Computed values

Experimentally, Au (Fm-3m) has a mean surface energy of 1.41 J/m² (near melting point).
Q: What does EAM (force field) give for a 2H-Au(0001) slab (21.9 Å film)?
A: The surface formation energy is 0.78 J/m^2.

Q: What does GGA-PBE give for a MnP-type MoAs(110) slab (8.9 Å film)?
A: The surface formation energy is 1.75 J/m^2.

Task: estimate the GGA-PBEsol result for an ordered PbS₀.₅Se₀.₅(112̄0) slab (R3̄m, rhombohedral) (4.3 Å film) (remark: doubtful: it includes the strain energy of another functional's geometry).
Answer: surface formation energy 0.34 J/m^2

Q: What does GGA-PBE give for an ordered Mg₀.₅Zn₀.₅O(112̄0) slab (P3m1, trigonal) (6.5 Å film) (remark: doubtful: it includes the strain energy of another functional's geometry)?
A: The surface formation energy is 1.30 J/m^2.

Task: estimate the r²SCAN result for an ordered HgSe₀.₅Te₀.₅(112̄0) slab (P3m1, trigonal) (6.6 Å film) (remark: doubtful: it includes the strain energy of another functional's geometry).
Answer: surface formation energy 0.11 J/m^2

Task: estimate the GGA-PBEsol result for the (110) surface of NaC (I41/acd) (9.5 Å film).
Answer: surface formation energy 0.46 J/m^2

Task: estimate the GGA-PBE result for an ordered CdSe₀.₂₅Te₀.₇₅(112̄0) slab (R3m, rhombohedral) (6.9 Å film).
Answer: surface formation energy 0.22 J/m^2

Q: What does GGA-PBEsol give for a B2 CaCd(110) slab (Pm3̄m, cubic) (10.7 Å film)?
A: The surface formation energy is 0.71 J/m^2.

Q: What does EAM (force field) give for a Ni₂Ag₃(100) slab (C2/m, monoclinic) (7.6 Å film)?
A: The surface formation energy is 1.13 J/m^2.

Q: What does rSCAN give for an Al₃PN₂(110) slab (Cmc2₁, orthorhombic) (15.1 Å film) (remark: doubtful: it includes the strain energy of another functional's geometry)?
A: The surface formation energy is 1.38 J/m^2.

Task: estimate the SevenNet-l3i5 (machine-learned potential) result for the (001) surface of BaNi2As2 (C2/m) (7.9 Å film).
Answer: surface formation energy 0.65 J/m^2

Q: What does PET-MAD-S 1.6 (machine-learned potential) give for an ordered PdGe₀.₅Si₀.₅(100) slab (P2₁, monoclinic) (14.8 Å film)?
A: The surface formation energy is 0.74 J/m^2.

Q: What does GGA-PBEsol give for an ordered Rb₀.₅Na₀.₅F(110) slab (P4/mmm, tetragonal) (13.2 Å film)?
A: The surface formation energy is 0.03 J/m^2.

Task: estimate the GGA-PBE result for the (010) surface of TiVSi4 (Amm2) (3.5 Å film).
Answer: surface formation energy 2.01 J/m^2

Task: estimate the LDA result for a VBC(112̄0) slab (P6̄m2, hexagonal) (4.1 Å film).
Answer: surface formation energy 2.25 J/m^2

Task: estimate the SevenNet-l3i5 (machine-learned potential) result for a hexagonal La₂O₂S(112̄0) slab (6.0 Å film).
Answer: surface formation energy 0.85 J/m^2

Task: estimate the GGA-PBE result for an ordered Ge₀.₅Si₀.₅O₂(010) slab (P2₁2₁2, orthorhombic) (7.0 Å film).
Answer: surface formation energy 1.13 J/m^2

Experiment gives GaAs (F-43m) a surface energy of 0.73 J/m² (single crystal, (110) face, indentation bend fracture).
Q: What does GGA-PBEsol give for a wurtzite GaAs(112̄0) slab (P6₃mc, hexagonal) (12.0 Å film)?
A: The surface formation energy is 0.61 J/m^2.

Task: estimate the GGA-PBE result for an ordered Mg₀.₂Cd₀.₆Hg₀.₂Te(100) slab (Imm2, orthorhombic) (7.0 Å film).
Answer: surface formation energy 0.23 J/m^2

Q: What does Stillinger-Weber (force field) give for the (110) surface of zinc-blende CdSe (F-43m) (10.9 Å film)?
A: The surface formation energy is 0.78 J/m^2.

Task: estimate the WC result for the (11-20) surface of Pd2AuSn2 (P3m1) (8.9 Å film) (remark: doubtful: it includes the strain energy of another functional's geometry).
Answer: surface formation energy 1.04 J/m^2

Q: What does GGA-PBEsol give for a Hf₄AuZn(100) slab (C2/m, monoclinic) (5.7 Å film)?
A: The surface formation energy is 2.79 J/m^2.

Q: What does vdW-DF2 give for the (001) surface of Mg2AgCuAs2 (P-4m2) (13.3 Å film) (remark: doubtful: it includes the strain energy of another functional's geometry)?
A: The surface formation energy is 0.41 J/m^2.

Q: What does GGA-PBEsol give for the (010) surface of WMoSi4 (Cmmm) (11.7 Å film) (remark: doubtful: it includes the strain energy of another functional's geometry)?
A: The surface formation energy is 2.79 J/m^2.